Al(CH3)Cp adsorbed on Al-terminated NiAl(100) was studied in rev-vdW-DF2 (remark: an adsorbate's ring lies on the surface, and has nearly left its metal), where its shortest bond between an Al atom of the adsorbate and an Al atom of the surface equals 2.78 angstrom, its shortest C-Al distance (adsorbate C, surface Al) equals 2.03 angstrom, its longest Al-C bond length in the adsorbate equals 2.02 angstrom and its longest C-C bond length in the adsorbate equals 1.56 angstrom.
The (Al_Zr + Y_Hf) complex in ordered Hf0.5Zr0.5O2 (Pc) (polar orthorhombic phase, Hf and Zr in alternate (001) planes, charge 0, atom: O with 1 O at 1.51 Å, 1 Al at 2.08 Å, 1 Zr at 2.18 Å and 1 Y at 2.39 Å, 2.1 Å from the defect) was studied in PBEsol ΔSCF on r²SCAN geometries (remark: such values missed their lab check; less sure, as charge may have moved towards the hole), where its O 1s binding energy shift with respect to the corresponding site in the pristine bulk equals 2.52 eV and its O 1s core-level binding energy shift relative to the average over O sites in the perfect crystal equals 2.30 eV.
Within RPBE on rescaled r²SCAN geometries, a freestanding (10-11) thin film (t = 0.74 nm) of vanadium disilicide (P6222) (atomic layers: 16, termination: Si on both faces, as-cut spacing to next Si layer: 0.60 Å, temperature: 300 K, transport direction: [1-210]) (remark: not checked against measurements; functionals differ widely on its moments) is found to have a ballistic conductance per unit width at E − E_F = -0.2 eV of 2.92 G₀/nm, a ballistic conductance per unit width at E − E_F = -0.1 eV of 2.80 G₀/nm, a ballistic conductance per unit width at E − E_F = +0.1 eV of 1.89 G₀/nm and a ballistic conductance per unit width at E − E_F = +0.2 eV of 1.66 G₀/nm.
the surface reaction HCHO* → CH2* + O* on the (111) face of rhodium at an initial methylcyclopentadienyl (MeCp) coverage of 1.9 nm⁻² (in-plane cell area 1.57 nm²) was studied in rev-vdW-DF2 (remark: not checked against measurements), where its surface reaction energy ΔE, each adsorbate in its own cell equals -0.27 eV.
the gas-phase protolysis NbI5 + HN(CH3)2 → Nb(N(CH3)2)I4 + HI was studied in ωB97X-D3(BJ), where its r(Nb–N) for the bond formed in the first product equals 1.88 angstrom, its BO_Mayer(Nb–N) of the new bond in product 1 equals 1.33, its charge on Nb in the first product from Hirshfeld population analysis equals 0.56 e, its new H–I bond length in the second product equals 1.61 angstrom and its H-I Mayer BO (bond formed, product 2) equals 0.99.
A Ga atom (bonded to 4 O; 3.73 Å from the defect) at an O vacancy (charge 0; the missing O was bonded to 2 In and 2 Zn; nearest metals In at 1.6 Å, Zn at 1.8 Å, In at 2.3 Å, Zn at 2.5 Å and Zn at 3.4 Å) in amorphous indium gallium zinc oxide with an atomic ratio of In:Ga:Zn = 2:1:3 was studied in HSE06 on r²SCAN geometries (remark: such values missed their lab check; a learned potential made the glass), where its ⁷¹Ga quadrupolar coupling constant C_Q equals -9.1 MHz.
Within rev-vdW-DF2, SiH2I2* dissociation to SiH2I* + I* on the Co/Si termination of CoSi(100), EtCp-precovered at 1.9 nm⁻² (in-plane cell area 1.56 nm²) (remark: this method missed its lab check on clean surfaces' barriers; it may split as it lands; the barrier may be too low, as DFT didn't follow the whole path) is found to have a reaction barrier measured from the adsorbed reactant of 0.73 eV.
The point defect P_O in m-zirconia (at the 4e position, surrounded by 3 zirconium and 1 oxygen atoms averaging 2.21 Å away) was studied in r²SCAN with HSE06 band edges (remark: an unsure finite-size correction; the host's gap may be too narrow; this method missed its lab check), where its (7+/5+) defect level above the top of the valence band equals 2.07 eV and its (7+/5+) defect level below the bottom of the conduction band equals 3.13 eV.